At the B3LYP-D4/C-PCM level, the first intermediate in the aqueous cleavage of the Si-F bond of Si(OH)3-F by water (helped by H3PO4) (3 further explicit waters, etchant at 1 mol/L, associative path; at this point: adduct) shows a length of the Si–F bond to the leaving group of 1.687 Å.
At the DFT (r2SCAN) level, the P-for-Al substitution at the coincidence-type interphase boundary between (110)-oriented NiAl and (0001)-oriented Ru (substituting on the most open Al site, one solute atom per 0.93 nm², matched at 8:15 surface cells, rotated by 30°, Ru strained by -0.2% and -2.2%) (remark: not checked against measurements; an idealized interface, with no sites tried inside the Ru) shows a segregation energy from substitutional solution in the NiAl bulk (negative when the solute is bound) of -0.67 eV.
At the DFT (r2SCAN) level, an In atom (with a share of the trapped electrons; neighbours O at 2.22, 2.22, 2.35 and 2.43 Å; nearest metal Zn at 2.69 Å; 1.93 Å from the defect) at an O vacancy holding one H (charge -1; as H on metal; the missing O was bonded to 1 In and 3 Zn; nearest metals In at 1.9 Å, Zn at 1.9 Å, Zn at 2.3 Å, Zn at 2.4 Å and Zn at 3.6 Å) in amorphous In-Zn-O with In:Zn = 1:2 (remark: such values missed their lab check, which had only other elements; a learned potential made the glass; it may ionize in a larger cell; metals trap two of the electrons, and in HSE06 such forms are almost never as stable as charge +1) shows a quadrupole coupling constant C_Q of ¹¹⁵In of -276 MHz and an EFG asymmetry parameter η of 0.82.
According to RPBE ΔSCF on r2SCAN+rVV10 geometries, a surface Mo atom (bonded to 10 Mo, and to 2 C of the adsorbate; 0.1 Å above the adsorbate-free surface's top heavy atom) beside intact adsorbed 1,3-dimethylimidazol-2-ylidene on bare Mo(110) surface (coverage 0.89 per nm²) (remark: its lab check passed, but had no case like this) has a Mo 3d5/2 core-level binding energy relative to EF (calibrated against one experimental peak) of 227.77 eV and a Mo 3d5/2 binding energy shift relative to the substrate peak of -0.12 eV.
According to transition-state theory on ωB97M-V//r2SCAN+rVV10, the reaction [C5H7O2]* + Hf(OtBu)4 → OtBu* + [C5H7O2]Hf(OtBu)3* (Hf(OtBu)4 = tetrakis(tert-butoxo)hafnium) at a full inhibitor layer of acetylacetone (enol) (bound by Hacac + OH* → C5H7O2* + H2O; 3.3 per nm²) on a-HfO2 with an OH site density of 6.7 sites/nm² (1.19 nm² cell, gas at 10 Pa) (remark: not checked against measurements; a higher saddle may lie on the way; an unconfirmed saddle; one patch of a glass that a learned potential made; with estimated vibrations) has a base-10 logarithm of the reactive sticking coefficient, 250 °C of -32.7.
According to B2GP-PLYP-D3(BJ)//ωB97X-D3(BJ), the gas-phase dissociative electron attachment e⁻ + Al(iPr)Cl → AlCl + iPr⁻ (remark: not checked against measurements) has a 0 K thermochemical threshold energy of 1.41 eV.
According to rev-vdW-DF2//r2SCAN+rVV10, the reaction AlCl3(g) → AlCl2* + Cl* (dissociative adsorption) at two neighbouring top atoms (bare C and bare C) on otherwise H-saturated 4H-SiC(000-1) (0.98 nm² cell) (remark: not checked against measurements) has an adsorption energy before reaction (negative if bound) of -3.24 eV.
At the PBE0-D3(BJ)/SMD//B3LYP-D4 level, NH3-assisted hydrolysis of the Hf–O bond in the HfO2 cluster model Hf(OH)3-OHf(OH)3 in aqueous solution (3 further explicit waters, etchant at 1 mol/L, hydrolysis) (remark: this method missed its lab check; the change with temperature is unreliable; the metal has fewer neighbors than in many solids, so may react far more easily than its film; the metal may hold too few waters; ωB97M-V's barriers on metals are below measured ones; forms with a further bridge, which can be much lower, were left out) shows a log10 of the reaction rate per bond in 1/s from the Eyring equation at 80 °C with 1 M etchant of 5.0.
According to harmonic transition-state theory on rev-vdW-DF2, the reaction C2H5* + O* → C2H4* + OH* on Ir(111) (remark: this method missed its lab check on barriers) has a log10 of the forward rate constant in s⁻¹ at 200 °C, per site at unit coverages of 1.1, a log10 of the forward rate constant in s⁻¹ at 300 °C, per site at unit coverages of 3.1, a log10 of the forward rate constant in s⁻¹ at 400 °C, per site at unit coverages of 4.4 and a lg(k_rev/s⁻¹) at 300 °C, site-normalised, unit coverages of 3.0.
At the RPBE//rev-vdW-DF2 level, the reaction CH3CCH* → CH3CC* + H* on Al/Ni-terminated NiAl(110) precovered with 12.8 Al per nm² (0.94 nm² cell) (remark: not checked against measurements) shows a reaction energy with each species adsorbed separately of 0.97 eV.
At the LAK on r2SCAN geometries level, a Zn atom (bonded to 4 O; 2.60 Å from the defect) at interstitial H (charge +1; as a hydroxyl; nearest metals In at 2.5 Å, Zn at 2.6 Å, In at 2.8 Å, In at 2.8 Å and Zn at 2.8 Å) in amorphous oxide with a metal composition of In:Ga:Zn = 3:1:1 (remark: such values missed their lab check; a learned potential made the glass; includes a lasting rearrangement of the glass) shows a C_Q(⁶⁷Zn) of 23.9 MHz.
At the LAK on r2SCAN geometries level, a Ga atom (bonded to 4 O; 3.10 Å from the defect) at interstitial H (charge +1; as a hydroxyl; nearest metals Zn at 2.5 Å, Zn at 2.5 Å, In at 2.6 Å, Zn at 2.7 Å and In at 2.7 Å) in amorphous oxide with a metal composition of In:Ga:Zn = 1:1:4 (remark: such values missed their lab check; a learned potential made the glass; includes a lasting rearrangement of the glass) shows a nuclear quadrupole coupling constant C_Q of ⁷¹Ga of 9.7 MHz.
At the ωB97M-V//PBE0-D3(BJ) level, the gas-phase reaction LaCp2F → LaCp2 + F (remark: not checked against measurements) shows a ΔH_diss(298 K) of the bond of 660.6 kJ/mol, a ΔGr at 298 K and 1 bar of 630 kJ/mol, a ΔGr at 500 K and 1 bar of 608 kJ/mol and a ΔGr at 700 K and 1 bar of 585 kJ/mol.
According to LC-ωPBE-D3(BJ)/SMD//B3LYP-D4, the Si(OH)3-NH2 + H2O reaction in aqueous solution (Si–N cleavage, silicon nitride cluster model) (4 further explicit waters, in pure water, associative path) (remark: this method missed its lab check; the change with temperature is unreliable; ωB97M-V's Si-N barriers are far below those from measured etch rates) has a log10 of the reaction rate per bond in 1/s from the Eyring equation for pure water at 80 °C of 3.1 and a log10 of the reaction rate per bond in 1/s from the Eyring equation for pure water at 160 °C of 2.9.
According to transition-state theory on HSE06-D3(BJ)//r2SCAN+rVV10, the reaction OH* + PhCOOH → C7H5O2* + H2O (PhCOOH = benzoic acid) on methylated amorphous SiO2 (a model of SiOCH), with 2.8 Si-CH3 and 1.4 OH per nm² (1.45 nm² cell, gas at 10 Pa) (remark: r2SCAN+rVV10 missed its lab check on sticking probabilities; one patch of a glass that a learned potential made; the slab may have a lower form) has a log10 of the net rate per site in s⁻¹ at 150 °C, for this reaction in the absence of competing ones of -4.5, a log10 of the net rate per site in s⁻¹ at 250 °C, for this reaction in the absence of competing ones of -3.9, a log10 of the net rate per site in s⁻¹ at 350 °C, for this reaction in the absence of competing ones of -3.5 and a log10 of the net rate per site in s⁻¹ at 450 °C, for this reaction in the absence of competing ones of -3.2.
According to r2SCAN+rVV10, the reaction N-H* + SiH2(NEt2)2 → N-SiH(NEt2)2* + H2 (first ligand exchange) on β-Si3N4(0001) with 6.0 NH2 and 6.0 NH per nm² (1.50 nm² cell) (remark: charges from the smooth valence density) has a Bader partial charge q of the N reaction center in the transition state of -1.90 e and a Bader partial charge q of the Si reaction center in the transition state of 2.97 e.
At the B3LYP-D4/C-PCM with 12 explicit outer waters level, aqueous [CeF5(H2O)]²⁻ (octahedral, doublet) shows an average Ce–F bond length of 2.329 Å, a d_avg(Ce–OH₂) of 2.695 Å, a nHB donated to outer-shell waters of 2 and a count of accepted hydrogen bonds from outer-sphere water of 10.
According to DFT (r2SCAN), monoclinic Hf0.5Zr0.5O2 (P21/c) alloyed with Ge at 6.25% of the metal sites (stress-free, one quasi-random Hf15Zr15Ge2O64 cell) (remark: not checked against measurements) has a total energy relative to the ferroelectric orthorhombic phase (Pca21) of -48.3 meV per formula unit.
According to harmonic transition-state theory on optB88-vdW//rev-vdW-DF2, the reaction Ti(CH3CH(CH3)O)3(CH3C(CH3)O)* → Ti(CH3CH(CH3)O)3* + CH3C(CH3)O* on Al-terminated Al3Ti(110) (remark: the same calculation in rev-vdW-DF2 missed its lab check on barriers) has a log₁₀ of the forward rate constant kf (s⁻¹) at 200 °C of 2.6, a log₁₀ of the forward rate constant kf (s⁻¹) at 300 °C of 4.5, a log₁₀ of the forward rate constant kf (s⁻¹) at 400 °C of 5.8 and a lg(k_rev/s⁻¹) at 300 °C, site-normalised, unit coverages of 7.7.
According to transition-state theory on rev-vdW-DF2//r2SCAN+rVV10, the reaction TiCl4 → TiCl3* + Cl* at a full inhibitor layer of bis(dimethylamino)dimethylsilane (bound by SiMe2(NMe2)2 → SiC6H17N2* + ½ H2; 1.9 per nm²), less one molecule per cell, on bare Ru(0001) (1.57 nm² cell, gas at 10 Pa) (remark: not checked against measurements; the product can fall back, so it assumes a further step that takes 1 s; with estimated vibrations) has a log10 of the net rate per site in s⁻¹ at 150 °C, for this reaction in the absence of competing ones of 1.8, a log10 of the net rate per site in s⁻¹ at 250 °C, for this reaction in the absence of competing ones of 1.7 and a log10 of the net rate per site in s⁻¹ at 350 °C, for this reaction in the absence of competing ones of 1.5.
According to RPBE//rev-vdW-DF2, splitting of chemisorbed AlHCl2 into adsorbed AlHCl and a chlorine adatom on Al-terminated Al3Ta(110) has an activation energy from the adsorbed reactant of 0.50 eV and an ETS − E(gas-phase reactant) of -1.00 eV.
At the r2SCAN-D4//PBE0-D3(BJ) level, the gas-phase reaction Zr(CH3)2Cp2 → Zr(CH2)Cp2 + CH4 (remark: the same calculation in ωB97M-V missed its lab check on main-group barriers) shows an enthalpy barrier at 298 K for one step of 149.4 kJ/mol.
At the DFT (LDA) level, Zr-substituted perovskite SrTiO3 (3 Zr on Ti sites per 8 formula units) (one quasi-random cell, stress-free, space group P1, pseudocubic axes a ≤ b ≤ c) (remark: not checked against measurements) shows an a of 3.923 Å, a cell parameter along the b axis of 3.925 Å, a c lattice parameter of 3.952 Å, a unit-cell volume per formula unit (V/Z) of 60.86 Å³, an avg. ∠M–X–M (X = anion linking MX₆ octahedra) of 163.3 deg and a max(abs(α − 90°), abs(β − 90°), abs(γ − 90°)) of 0.2 deg.
According to r2SCAN on HSE06 geometries, a Fe interstitial (Fe_i) in hexagonal GaN (charge +3, spin 5/2, about C3v symmetry, nucleus: Ga with 4 N at 1.88 to 2.06 Å and 1 Fe at 2.54 Å, 2.54 Å from the atom with the most spin, mean of 3 alike) (remark: the isotropic part lacks core polarization; in a test radical the isotropic part was over 25% off the all-electron value) has a ⁶⁹Ga isotropic hyperfine coupling of -8.31 MHz and a dipolar hyperfine coupling T(⁶⁹Ga) (A∥ = A_iso + 2T) of -0.54 MHz.